Simulation summary

Compound & Symmetry & System & Method & Remark & Result \\
\hline
Zr$_{3}$V$_{3}$C & Fd$\bar{3}$m & - & r2SCAN & - & average DOS within approximately ±0.4 eV of the Fermi level 1.271 states/eV per atom \\
1T-SnS$_{2}$ & - & Mn on the Sn site ($\mathrm{Mn_{Sn}}$), 1 out of 9 & HSE06 & doubtful: it includes the strain energy of another functional's geometry & substitution energy E$_{sub}$ -0.05 eV \\
In$_{4}$Ga$_{4}$SSe$_{7}$ & Cm & Sn on the Ga site ($\mathrm{Sn_{Ga}}$) (site 1 of 4), 1 out of 8 & rVV10 & doubtful & total magnetization of the cell 0.115 μ_B; highest spin magnetic moment among all atomic sites 0.014 μ_B \\
Fe3Al & I4/mmm & (100) surface, 10.0 Å film & HISS & doubtful: the run may have ended in a false, metastable or unconverged electronic or spin state & electron work function 4.60 eV \\
(100)-oriented SrGeV$_{2}$O$_{8}$ surface & C2/m & t$_{film}$ = 8.4 Å & SCAN+rVV10 & doubtful: it includes the strain energy of another functional's geometry & γ$_{surf}$ 2.01 J m-2 \\
ordered W$_{1.5}$Mo$_{1.5}$Ni & P4mm & neutral Ni-on-Mo antisite ($\mathrm{Ni_{Mo}}$) (next to 6 Mo, 4 Ni and 2 W), 32-atom simulation cell, with respect to the elemental phases & PBEsol & - & defect formation enthalpy ΔH$_{f}$ -0.21 eV \\
cesium silver indium chloride & I4/mmm & Te incorporated on the Cl sublattice, 1 of 18 replaced & CAM-B3LYP & - & theoretical largest gap near E$_{F}$ 0.762 eV; theoretical E$_{LUMO}$ − E$_{HOMO}$ 0.000 eV; total magnetization of the cell 1 μ_B; highest spin magnetic moment among all atomic sites 0.675 μ_B \\
Ti$_{5}$Al$_{2}$C$_{2}$N & R$\bar{3}$m & - & PBEsol & - & average DOS within approximately ±0.4 eV of the Fermi level 0.386 states/eV per atom \\